According to DFT-r2SCAN, the Pt/AlGaN$_2$(000-1) interface has an areal energy density of the interface of 0.42 J m⁻². According to r2SCAN+rVV10, P63/mmc C(0001) on P-3m1 SrZn2P2(0001) (remark: this method failed a lab check: work of separation) has a W$_{sep}$ of 0.38 J m⁻². According to r2SCAN+rVV10, W5Si3-type W$_5$Si$_3$(101) with an Au(111) overlayer has a W$_{sep}$ of 2.75 J m⁻², an adhesion work (no more than twice the surface energy of the metal) of 2.45 J m⁻², a wetting angle of 0 degrees and an interlayer distance at the interface of 2.02 Å. According to dielectric-dependent PBE0, an amorphous AlN$_{0.14}$O$_{1.29}$ gate dielectric on 4H-SiC (remark: a learned potential made the glass) has a theoretical forbidden gap width of the dielectric of 6.479 eV.